Simulation summary

An ordered monolayer of the carboxylic acid C3H6O2 (R-COOH → RCOO* + ½ H2, R = ethyl) on pristine Co(0001) was studied in optB88-vdW on rev-vdW-DF2 geometries (remark: this kind of calculation missed its lab check), where its grafting density giving the lowest per-molecule energy (of 3.81, 4.76 and 5.44) equals 4.76 molecules/nm².
CH3NCH2(ads) on Si-terminated TiSi2(111), C54 phase was studied in optB88-vdW//rev-vdW-DF2 (remark: the same calculation in rev-vdW-DF2 missed its lab check), where its Ead (negative = bound) equals -1.73 eV and its formation energy E_f with respect to gaseous CH4, NH3 and H2 equals 1.32 eV.
the aqueous cleavage of the Si-O bond of Si(OH)3-OSiH3 (a cluster model of SiO2) by F⁻ (1 further explicit water, etchant at 1 mol/L, associative path) was studied in LC-ωPBE-D3(BJ)/SMD//B3LYP-D4 (remark: this method missed its lab check; with so few waters the separated reactants lie too high, so the etchant seems too reactive), where its Gibbs free energy of the reactant complex relative to the separated reactants at 25 °C equals -13.5 kJ mol⁻¹, its ΔG‡(TS1) vs. separated reactants (Si–F formation, 25 °C) equals 13.0 kJ mol⁻¹, its Gibbs free energy change for forming the intermediate adduct from the separated reactants at 25 °C equals -9.9 kJ mol⁻¹, its Gibbs free energy change ΔG on going from the separated reactants to the second TS (Si–O scission) at 25 °C equals 32.3 kJ mol⁻¹ and its relative free energy of the product complex (PC) at 25 °C, with the sum of the isolated reactants set to zero equals 8.6 kJ mol⁻¹.
interstitial Pb in organosilicate glass (SiCOH) with a CH3/Si ratio of 2/3 (q = +1, EF = Eg/2 above the VBM, average of the lowest-energy sites of all cells) was studied in r2SCAN+rVV10 on r2SCAN geometries (remark: not checked against measurements; the glass is a bond-switching model), where its solution energy relative to bulk Pb equals 1.83 eV and its solution energy relative to a free lead atom equals -1.27 eV.
Within transition-state theory on rev-vdW-DF2//r2SCAN+rVV10, dichlorobis(cyclopentadienyl)hafnium adsorbed on a full inhibitor layer of acetylacetone (enol) (bound by Hacac → C5H7O2* + ½ H2; 2.7 per nm²) on bare Cu(111) (1.48 nm² cell) (remark: not checked against measurements; the inhibitors move aside, over an unknown barrier; with estimated vibrations) is found to have an Arrhenius E_des for intact molecular desorption at 250 °C of 0.55 eV, a common logarithm of k_des in s⁻¹ for the molecularly adsorbed species leaving intact at 150 °C of 11.0 and a common logarithm of k_des in s⁻¹ for the molecularly adsorbed species leaving intact at 250 °C of 12.3.
A free-standing 0.86 nm diameter [010] nanowire of PtSi [Pnma] (14 atoms per repeat, as Pt7Si7) was studied in PBEsol on rescaled r2SCAN geometries (remark: this method missed its lab check on elements' work functions; partly reconstructed from the ideal cut), where its work function Φ equals 4.79 eV.
Within r2SCAN, N on O's site in amorphous Ga-Zn oxide (Ga:Zn = 2:1) (at an O site originally bonded to Ga at 1.84 Å, Ga at 1.86 Å, Ga at 1.87 Å) (remark: a learned potential made the glass; not checked against measurements, and a related check on crystals missed; a single hole may be bound too weakly; one site in one model) is found to have a correlation energy U of 0.13 eV.
A kink in the step along [1-11] on the (110) surface of Mo [Im-3m] (unreconstructed, from the vicinal (11 7 -2) surface with kinks 7.2 Å apart and terraces 8.6 Å wide, for the Mo atom with 7 neighbours within 3.25 Å) was studied in PBEsol, where its outward displacement from the bulk position normal to the vicinal surface equals -0.23 Å, its average change from bulk in the lengths of bonds to neighboring atoms equals -3.9 % and its centre of gravity of the occupied d states referenced to the Fermi energy equals -2.13 eV.
Within r2SCAN+rVV10, N on S's site in free-standing monolayer 2H-WS2 (remark: a lower bound, as the guest's own compounds aren't counted; not checked against measurements) is found to have a defect formation energy in the neutral charge state, W-rich limit, N2 gas as the N reservoir of 0.40 eV and a defect formation energy in the neutral charge state, S-rich limit, N2 gas as the N reservoir of 1.68 eV.
Within r2SCAN, a defect pair of Si substituting for Al and interstitial O in α-Al2O3 [R-3c] (q = +1) (remark: such values missed their lab check) is found to have an initial-state shift in O 1s core-electron binding energy (ΔCEBE) from its perfect-crystal value, for a single atom 0.8 Å from the defect center of 2.04 eV, an initial-state shift in O 1s core-electron binding energy (ΔCEBE) from its perfect-crystal value, for a single atom 1.8 Å from the defect center of 0.58 eV, an initial-state O 1s ΔBE referenced to the defect-free host (1 atom, distance to defect center 1.9 Å, algebraic minimum over 2 nonequivalent sites at that distance) of 0.83 eV, an O 1s BE shift vs. defect-free bulk in the initial-state approximation (single atom 1.9 Å from the defect centre, higher-valued of 2 environments at this distance) of 2.89 eV, an initial-state shift in O 1s core-electron binding energy (ΔCEBE) from its perfect-crystal value, for a single atom 2.1 Å from the defect center of 0.99 eV and an initial-state shift in O 1s core-electron binding energy (ΔCEBE) from its perfect-crystal value, for a single atom 2.2 Å from the defect center of 1.13 eV.
Ga-site B at the (111) ESF in cubic GaAs [F-43m] (net charge 0, measured from its energy on the bulk site) was studied in r2SCAN (VASP) (remark: not checked against measurements), where its segregation energy E_seg (negative if favorable) in locally cubic stacking, 1.2 Å from the fault center on the anion-face side equals 0.000 eV, its E_site at d = 2.0 Å from the fault center (cation-face side, hexagonal layer) equals 0.046 eV, its relative energy of the site in a hexagonally stacked layer 4.5 Å from the fault centre towards the anion-terminated face equals 0.049 eV, its E_site at d = 5.3 Å from the fault center (cation-face side, cubic layer) equals -0.007 eV and its E_site at d = 8.6 Å from the fault center (cation-face side, cubic layer) equals -0.003 eV.
Within r2SCAN, a Ti substitutional in cubic diamond (C) is found to have a Bader charge of the Ti atom in charge state +1 of 1.58 e, a Bader charge of the Ti atom in charge state 0 of 1.55 e and a Bader charge of the Ti atom in charge state -1 of 1.39 e.
A defect pair of B substituting for Si and C substituting for Si in quartz (SiO2) [P3221] (charge 0, spin 1/2, about C1 symmetry, nucleus: B with 3 O at 1.36 to 1.37 Å, part of the defect, 3.97 Å from the atom with the most spin) was studied in PBEsol on HSE06 geometries, where its a_iso(¹¹B) equals -0.01 MHz, its ¹¹B anisotropic hyperfine constant b (A∥ = a + 2b) equals 0.34 MHz, its CQ(¹¹B) equals 3.04 MHz and its Voronoi spin population of the atom equals 0.000 electrons.
SiGe (F-43m) with Bi on 3.12% of the Ge sites (7.3×10²⁰ cm⁻³) (ordered alloy, periodic array of neutral dopants, at the undoped r2SCAN lattice, no spin-orbit coupling) was studied in LAK on r2SCAN geometries (remark: not checked against measurements), where its energy shift on doping of the lowest component of the split conduction band minimum equals -0.090 eV, its spectral weight carried by the lowest level arising from the conduction-band-edge splitting equals 86 %, its E(2nd-lowest split CBM level, doped) − E_CBM(undoped) equals 0.050 eV and its Bloch spectral weight of the next-to-lowest level of the split CB edge equals 7 %.
Paired Os and Si vacancies in cubic OsSi [Pm-3m] was studied in r2SCAN (remark: not checked against measurements; a lower path may exist; uses lower magnetic states in which it wasn't relaxed), where its migration activation volume equals 1.1 Å^3, its effective attempt frequency ν* from the Vineyard formula equals 2.6 THz and its magnitude of the imaginary frequency at the saddle point equals 3.4 THz.
The reaction Al* + 3 F* + 2 Hhfac(g) → Al vacancy + AlF(hfac)2(g) + 2 HF(g) at a top Al atom (originally bonded to 5 F) on α-AlF3(01-12) at its fivefold site (1.92 nm² cell) was studied in rev-vdW-DF2//r2SCAN+rVV10 (remark: r2SCAN+rVV10 missed its lab check on which materials etch), where its energy of the overall reaction per atom removed equals 3.93 eV.
Within HSE06 on r2SCAN+rVV10 geometries, a free-standing (0001) film of 4 cation layers cut from hexagonal (P-3m1) La2O3 (indexed on a 3.9 × 3.9 × 6.1 Å cell, bare) (remark: not checked against measurements; the k-mesh can miss a band edge) is found to have an ionization energy averaged over both surfaces of 6.38 eV, an electron affinity averaged over both surfaces of 1.06 eV and a theoretical electronic band gap (counting any surface states) of 5.32 eV.
Within r2SCAN ΔSCF, an O atom (neighbours Ga at 1.82 Å (which has 4 O), Ga at 1.83 Å (4 O), Ga at 2.19 Å (5 O); 2.4 Å from the defect) at interstitial H (charge -1; as H on metal; nearest metals Ga at 1.6 Å, Ga at 2.2 Å, Ga at 3.0 Å, Zn at 3.1 Å and Zn at 3.3 Å) in amorphous Ga-Zn oxide (Ga:Zn = 1:1) (remark: not checked against measurements; a learned potential made the glass; usually not the lowest form at this charge; without the cell's charged background, about 0.2 eV higher per unit of positive charge) is found to have an oxygen 1s core-level binding energy minus its mean value in the film without defects of -0.23 eV.
CH3C(CH2)NH2 adsorbed on Rh(111) was studied in rev-vdW-DF2, where its ΔE_ZPE upon adsorption equals 0.05 eV, its q_ads (Bader) equals 0.09 e, its adsorbate-induced work function change, one adsorbate per 1.01 nm² equals -1.29 eV and its harmonic ν_max of the adsorbate equals 3414 cm-1.
Within PBEsol, m-phase ZrO2 (P21/c) with a tin content of 25% of all cations (σ = 0, single SQS configuration, Zr24Sn8O64) is found to have a ⟨ε^S⟩, static relative permittivity of 21.0, a lowest principal clamped static permittivity ε^S of 16.5, an intermediate principal static κ at fixed strain of 20.9 and a maximum principal value of the clamped static dielectric tensor (constant strain) of 25.6.
Within r2SCAN, cubic NiAl [Pm-3m] (biaxial tension, εxx = εyy, σzz = 0, z ⊥ (110)) is found to have an average in-plane true stress at 0.8% biaxial strain of 2.76 GPa, an average in-plane true stress at 2% biaxial strain of 6.46 GPa, an average in-plane true stress at 4% biaxial strain of 11.6 GPa, an average in-plane true stress at 6% biaxial strain of 15.5 GPa, an average in-plane true stress at 8% biaxial strain of 18.3 GPa and an average in-plane true stress at 10% biaxial strain of 20.0 GPa.
oxygen vacancy near the HfO2/Si(001) interface (interface 1: HfO2/top Si(001) face, depth into amorphous HfO2: 6.5 Å, site coordination: 3 Hf) was studied in HSE06 (remark: one site in one model; a lower structure may be missing; this method missed its lab check; includes rebonding), where its mass-weighted displacement ΔQ between charge states +2 and +1 equals 5.8 amu^½ Å.
Within r2SCAN+rVV10, a shorted capacitor of tetragonal (P4mm) BaTiO3 (001) between RuO2-ended SrRuO3(001) electrodes (21 cation planes thick, ending in BaO, cubic perovskite SrRuO3 strained to fit the film, abrupt single-domain model) (remark: the same calculation in HSE06 missed its lab check; sensitive to spin; a band edge is near the Fermi level in r2SCAN+rVV10, so carriers may spill into the film) is found to have an n-type SBH (polarization away from the interface) of 1.11 eV, an electron injection barrier at the electrode to which the polarization points of 0.27 eV, a φBp at the interface where P points from the electrode into the film of 1.09 eV and a p-type SBH (polarization into the interface) of 1.94 eV.
S substituting for Al at the coincidence interface of Al-terminated θ-CuAl2(001) with O-terminated α-quartz SiO2(0001) (substituting for Al 0.3 Å from the interface plane, one solute atom per 1.08 nm², matched at 3:5 surface cells, rotated by 15°, SiO2 strained by 3.5% and -0.4%) was studied in r2SCAN (remark: not checked against measurements; an idealized interface, with no sites tried inside the SiO2; the partner has distorted), where its E_seg relative to a substitutional site in bulk CuAl2 (negative if bound) equals -1.94 eV.